[DD-r2SCAN] bixbyite In2O3 (Ia-3), Zr on In's site, in its lowest form at each charge (remark: not checked against measurements): relaxation volume (charge +1, Fermi level at the valence band top) = -0.2 Å³, relaxation volume (charge +1, Fermi level at the conduction band bottom) = 5.5 Å³, slope of the formation energy with tensile biaxial strain in the (001) plane (charge +1, Fermi level at the valence band top, minimum over orientations) = -5 meV/%, slope of the formation energy with tensile biaxial strain in the (001) plane (charge +1, Fermi level at the valence band top, maximum over orientations) = 8 meV/%, slope of the formation energy with tensile strain under uniaxial stress along [110] (charge +1, Fermi level at the valence band top, minimum over orientations) = -5 meV/%, slope of the formation energy with tensile strain under uniaxial stress along [110] (charge +1, Fermi level at the valence band top, maximum over orientations) = 7 meV/%